Crystal	Case	Method	Closest P-Rh approach [angstrom]	net Bader charge of the P solute atom [e]	Additional expansion perpendicular to the boundary plane vs. the clean boundary [angstrom]
P-doped Σ9 (114)[1-10] symmetric tilt grain boundary in fcc Rh	substituting for Rh, 0.82 solute atoms per nm²	r2SCAN	2.30	0.13	0.03